Calculations on the reaction Ti(NMe2)4 → Ti(NMe2)3* + NMe2* (dissociative adsorption) on Ge(100)-p(2×2) with tilted dimers and no adsorbates (surface cell area 1.28 nm²) with rev-vdW-DF2//r2SCAN+rVV10 (remark: not checked against measurements; a more strongly bound state lies off this path) yield a precursor-state adsorption energy before reaction (negative = bound) of -1.40 eV.

Calculations on Se_O in β-Ga2O3 (space group No. 12) (on O bonded to 3 Ga at 1.91 Å on average, magnetization 0 μB per cell at charge +2 and 1 μB per cell at charge +1) with DFT (r2SCAN) (remark: one charge is never the lowest (negative U); this method missed its lab check) yield a (2+/+) double donor level above the valence band of 0.88 eV and a (2+/+) double donor level below the conduction band of 2.14 eV.

With r2SCAN on HSE06 geometries, we obtain for the N_O–Ga_In complex in bixbyite In2O3 (space group No. 206) (charge 0, spin 1/2, on the In site with 6 O at a mean 2.19 Å, about C1 symmetry, nucleus: In with 6 O at 2.13 to 2.23 Å, 4.19 Å from the atom with the most spin) a site spin magnetisation (Voronoi-cell integration) of 0.000 electrons.

Calculations on the Va_Hf–Si_Hf complex in zircon-type HfSiO4 (charge -4, C2 symmetry, further mode above the host's phonon bands: the only one, largest on an O with 1 Si and 1 Hf as neighbours) with DFT (r2SCAN) yield a wave number within the harmonic approximation of 1142 cm-1.